Simulation summary

| compound | symmetry | functional | remark | net spin moment [μB per atom] |
|---|---|---|---|---|
| As1 Cs1 K2 | #225 | r2SCAN+rVV10 | - | 0.00 |
| K1 O3 Pd1 Sm1 | #12 | r2SCAN | 4f moments left out | 0.00 |
| K1 O4 Pb1 V1 | #62 | r2SCAN | - | 0.00 |
| Ag6Ni5O8 | P2/m | r2SCAN | the magnetic order is undecided | 0.08 |
| K3 Nb3 O13 Si2 | #189 | r2SCAN+rVV10 | - | 0.00 |
| La3 Nb1 S6 | #167 | r2SCAN+rVV10 | - | 0.00 |
| Cd1 F3 Na1 | #204 | r2SCAN | - | 0.00 |
| Be2 Ga2 Lu1 Sc1 | #156 | r2SCAN | - | 0.00 |
| Cd1 Na1 Sb1 | #62 | r2SCAN+rVV10 | - | 0.00 |
| Mn1 Mo1 O6 Sr2 | #148 | r2SCAN+U | - | 0.00 |
| B2 Hf1 Ni1 | #62 | r2SCAN | the magnetic order is undecided | 0.06 |
| HgTaBr7 | P1 | r2SCAN+D4 | - | 0.00 |